Crystal & Case & Theory & Remark & Highest hydrogen mode frequency, harmonic [cm⁻¹] & H Bader charge [e] \\
\hline
hydrogen interstitial (H_i) in low-density amorphous InGaZnO₄, density 5.24 g/cc & q = -1, H–Ga = 1.56 Å, H–Zn = 2.13 Å, nearest O at 2.55 Å from H & r²SCAN & a learned potential made the glass; this method's wavenumbers just missed their lab check & 1919 & -0.43 \\